Measurements on SrCu2O2 (I41/amd) find a band gap of 3.3 eV (tetragonal, direct). SrCu₂O₂ (I4₁/amd, #141) (r²SCAN-relaxed geometry) was studied in G0W0 from HSE06, where its calculated bandgap energy equals 3.82 eV.